DFT results

crystal; case; method; remark; reaction energy for separately adsorbed reactants and products [eV]
SiH2N(CH3)2(ads) → N(CH3)2(ads) + SiH2(ads) on mixed-terminated (Si/Ti) Ti5Si3(0001); -; RPBE//rev-vdW-DF2; "not checked against measurements; the program warned about an electronic state"; 0.40
CH3CH(CH3)NC(CH2)NC(CH3)CH3* → CH3CH(CH3)NC(CH2)NC(CH2)CH3* + H* on η2-CuAl(001) (Al/Cu-terminated, axis convention b < c < a); -; optB88-vdW//rev-vdW-DF2; not checked against measurements; -0.38
AlH(CH3)2Cl* + NiCl* -> AlH(CH3)Cl* + Ni(CH3)Cl* on Al-terminated Ni2Al3 (10-11); -; optB88-vdW//rev-vdW-DF2; this method puts whole depositions too far uphill; -0.14
the reaction IrH(PF3)4* → Ir(PF3)4* + H* on Ir(111) precovered with 3.7 N per nm²; 1.61 nm² cell; r²SCAN+rVV10//rev-vdW-DF2; "this method puts whole depositions too far uphill; an adsorbed state may be short-lived"; -0.87